| crystal | symmetry | system | functional | remark | result |
|---|---|---|---|---|---|
| WSiC$_{2}$ | R3m, rhombohedral | - | r²SCAN | - | N(E) within ~0.2 eV of E$_{F}$ 0.381 states/eV per atom; Fermi velocity averaged over the Fermi surface 3.460 10⁵ m/s |
| AlBN2 | R3m | -2% biaxial strain in the (0001) plane | GW (G0W0 from PBE) | - | calculated VBM–CBM gap 4.43 eV |
| CuSe | - | sheet | HSE | doubtful: this k-mesh is coarse for a metal | electron work function 5.97 eV |
| InGaSe2 | I222 | - | r²SCAN | - | a-axis length 6.559 Å; b 7.941 Å; c-axis lattice parameter 8.023 Å; ρ 5.444 g/cm3; mean nearest-neighbour distance 2.670 Å; shortest Ga nearest-neighbour distance 2.438 Å |